* α-Al2O3 (space group R-3c, no. 167), Co_Al center, net spin 2 μB at charge 0 and 3 μB at charge -1, in a metastable form at charge 0: DD-r²SCAN (remark: a lower electronic state was found; such barriers missed their lab check, and real ones can be far lower) Marcus capture barrier (hole capture at charge -1) 0.52 eV
* 4H-SiC, Ge_Si-Vac_Si pair, on the hexagonal site of Si and the hexagonal site of Si, net spin 3 μB at charge -1 and 2 μB at charge -2, in a metastable form at charge -2: HISS (remark: the spin is unsure; the pair isn't bound at some charges; such barriers missed their lab check, and real ones can be far lower) Marcus capture barrier (electron capture at charge -1) 0.08 eV
* beta-Si3N4 (space group P63/m, no. 176), Mg_Si-Si_N pair, on the N site with 3 Si neighbours at a mean 1.74 Å, net spin 0 μB at charge +3 and 1 μB at charge +2: HSE (remark: it has rearranged away from the named sites; one vibration describes it poorly; such barriers missed their lab check, and real ones can be far lower) Marcus capture barrier (electron capture at charge +3) 1.25 eV, classical capture barrier from the configuration-coordinate curves (hole capture at charge +2) 1.19 eV, Marcus capture barrier (hole capture at charge +2) 0.48 eV
* c-In2O3, F_i-H_i pair, net spin 1 μB at charge +1 and 0 μB at charge 0: HISS (remark: from an extrapolated curve; such barriers missed their lab check, and real ones can be far lower) Marcus capture barrier (electron capture at charge +1) 0.66 eV
* β-Ga2O3, Au_Ga center, on the Ga site with 6 O neighbours at a mean 2.00 Å, net spin 1 μB at charge -1 and 0 μB at charge -2: r²SCAN (remark: it has rearranged away from the named sites; one vibration describes it poorly; the host also self-traps holes; from an extrapolated curve; such barriers missed their lab check, and real ones can be far lower) Marcus capture barrier (hole capture at charge -2) 0.21 eV
* c-Si, Al_Si-Pt_Si pair, net spin 1 μB at charge 0 and 0 μB at charge -1: HISS (remark: the spin is unsure; such barriers missed their lab check, and real ones can be far lower) Marcus capture barrier (electron capture at charge 0) 0.28 eV, Marcus capture barrier (hole capture at charge -1) 0.46 eV
* alpha-quartz SiO2, Mg_Si-P_Si pair, net spin 1 μB at charge 0 and 0 μB at charge -1: HISS (remark: the carrier changes its orbital on the way; such barriers missed their lab check, and real ones can be far lower) Marcus capture barrier (hole capture at charge -1) 0.31 eV
* zincblende SiGe, P_Si-Vac_Si pair, an ordered alloy, net spin 0 μB at charge +1 and 1 μB at charge 0: HSE (remark: the same atoms are lower as another defect; the spin is unsure; such barriers missed their lab check, and real ones can be far lower) Marcus capture barrier (electron capture at charge +1) 1.62 eV, Marcus capture barrier (hole capture at charge 0) 0.01 eV
* cubic Y2O3, Sn_Y center, on the Y site with 6 O neighbours at a mean 2.28 Å, net spin 0 μB at charge -1 and 1 μB at charge -2: r²SCAN (remark: one charge is never the lowest (negative U); the host also self-traps holes; from an extrapolated curve; such barriers missed their lab check, and real ones can be far lower) Marcus capture barrier (hole capture at charge -2) 2.34 eV
* wurtzite GaN (space group P63mc), Ge on Ga's site next to a vacancy of Ga, net spin 2 μB at charge 0 and 1 μB at charge -1: HSE (remark: other motions may carry the capture; the carrier moves to other atoms on the way, and a lower barrier may exist; such barriers missed their lab check, and real ones can be far lower) Marcus capture barrier (hole capture at charge -1) 0.37 eV
* cubic diamond (C), Pt_C center, net spin 0 μB at charge 0 and 1 μB at charge -1, in a metastable form at charge -1: r²SCAN (remark: the spin is unsure; such barriers missed their lab check, and real ones can be far lower) Marcus capture barrier (electron capture at charge 0) 1.07 eV
* HfZrO4 (space group Pc, no. 7), Sc_Hf-Vac_O pair, on the O site with 2 Hf + 2 Zr neighbours at a mean 2.19 Å, net spin 0 μB at charge -1 and 1 μB at charge -2: HSE (remark: the pair isn't bound at some charges; from an extrapolated curve; such barriers missed their lab check, and real ones can be far lower) Marcus capture barrier (electron capture at charge -1) 0.07 eV
* cubic GaP, Pt_Ga center, net spin 1 μB at charge 0 and 0 μB at charge -1: DD-r²SCAN (remark: the spin is unsure; a lower electronic state was found; such barriers missed their lab check, and real ones can be far lower) Marcus capture barrier (electron capture at charge 0) 1.81 eV, Marcus capture barrier (hole capture at charge -1) 0.76 eV
* monoclinic ZrO2, Ag_Zr center, net spin 1 μB at charge +2 and 0 μB at charge +1, in a metastable form at charge +1: HSE (remark: the same atoms are lower as another defect; the host also self-traps holes; from an extrapolated curve; such barriers missed their lab check, and real ones can be far lower) Marcus capture barrier (hole capture at charge +1) 0.12 eV
* alpha-Ge, In_Ge-Vac_Ge pair, net spin 1 μB at charge 0 and 0 μB at charge -1: HISS (remark: it has rearranged away from the named sites; the spin is unsure; such barriers missed their lab check, and real ones can be far lower) Marcus capture barrier (hole capture at charge -1) 0.47 eV
* anatase TiO2 (space group I41/amd, no. 141), N_O center, net spin 1 μB at charge +6 and 0 μB at charge +5, in a metastable form at charge +5: DD-r²SCAN (remark: it has rearranged away from the named sites; one charge is never the lowest (negative U); an unsure charge correction; the host also self-traps holes; such barriers missed their lab check, and real ones can be far lower) Marcus capture barrier (hole capture at charge +5) 0.00 eV